Formula  Symmetry  System  Functional  Result
PbPt  P63/mmc  -  PBE  density of states N(E) averaged over approximately EF ± 0.2 eV 0.502 states/eV per atom; Fermi-surface average of vF 7.964 10⁵ m/s
Sn3In3ZrSr  P4mm  -  PBEsol  density of states N(E) averaged over approximately EF ± 0.2 eV 0.547 states/eV per atom
TaNb2C3  Immm  +2% biaxial strain in the (001) plane  PW91  density of states N(E) averaged over approximately EF ± 0.2 eV 0.361 states/eV per atom; energy difference ΔE with respect to the unstrained lattice 17.25 meV/atom; half-trace of the in-plane stress tensor (compression negative) 11.88 GPa
Ti2Ta2Ru5Ni  P4mm  -  PBEsol  density of states N(E) averaged over approximately EF ± 0.2 eV 0.711 states/eV per atom; spin polarization ratio near the Fermi energy -16.26 %; largest local magnetic moment (spin contribution) 0.334 μ_B